Computed values

When Sr2Rh3Sb4 in Fmmm, #69 is calculated with MACE-MPA-0 (machine-learned potential), the formation energy is -0.64 eV/atom.